Simulation summary

| Compound | Case | Functional | Remark | ΔE_ads for the molecularly adsorbed state (negative = stable) [eV] |
|---|---|---|---|---|
| chlorinated monoclinic HfO2(-111) surface with 2.3 terminal and 6.9 bridging Cl atoms per nm² | tricarbonyl(trimethylenemethane)ruthenium adsorbed, in-plane cell area 1.31 nm² | rev-vdW-DF2//r2SCAN+rVV10 | not checked against measurements; includes the strain of a crowded layer | -0.43 |
| clean Ru(0001) surface | TaCl5 adsorbed on a full inhibitor layer of (dimethylamino)trimethylsilane (bound by SiMe3(NMe2) → SiC5H14N* + ½ H2; 1.9 per nm²), in-plane cell area 1.57 nm² | r2SCAN+rVV10 | not checked against measurements; it binds more strongly between the inhibitors; the adsorbed precursor is ionized, so this holds only at about one per cell | -0.85 |
| bare W(110) | HfCl4 adsorbed on a full inhibitor layer of imidazole (bound by imidazole → C3H3N2* + ½ H2; 6.1 per nm²), 1.48 nm² cell | rev-vdW-DF2//r2SCAN+rVV10 | not checked against measurements | -0.91 |
| amorphous TiO2 with 4.1 OH·nm⁻² following the surface reaction O-H* + Mo(cht)(CO)3 → O-Mo(CO)3(cht·H)* | H2 adsorbed, in-plane cell area 1.46 nm² | rev-vdW-DF2//r2SCAN+rVV10 | not checked against measurements; one patch of a glass that a learned potential made | -0.09 |
| bare TiN(100) | tris(cyclopentadienyl)lanthanum adsorbed on a full inhibitor layer of aniline (bound by aniline → C6H6N* + ½ H2; 4.5 per nm²), less one molecule per cell,, 1.78 nm² cell | optB88-vdW//r2SCAN+rVV10 | not checked against measurements | -1.21 |
| hydroxylated wurtzite ZnO(0001) (5.6 bridging OH/nm²) | MoO2Cl2 adsorbed on a full inhibitor layer of (dimethylamino)trimethylsilane (bound by SiMe3(NMe2) + H* → SiC3H9* + C2H7N; 2.8 per nm²), less one molecule per cell,, in-plane cell area 1.44 nm² | optB88-vdW//r2SCAN+rVV10 | not checked against measurements; includes a rearrangement of the surface; the polar slab has an unscreened field | -2.24 |
| clean Cu(111) surface | H2O adsorbed on a full inhibitor layer of diethyl sulfide (bound by Et2S → C4H9S* + ½ H2; 2.7 per nm²), in-plane cell area 1.48 nm² | RPBE//r2SCAN+rVV10 | r2SCAN+rVV10 missed its lab check on layers' densities and losses | 0.02 |
| amorphous SiO2 with 4.1×10¹⁴ OH/cm² | HfCl4 adsorbed on a full inhibitor layer of phenol (bound by phenol + OH* → C6H5O* + H2O; 4.1 per nm²), less one molecule per cell,, in-plane cell area 1.45 nm² | rev-vdW-DF2//r2SCAN+rVV10 | not checked against measurements; one patch of a glass that a learned potential made; the slab has a lower form | -0.53 |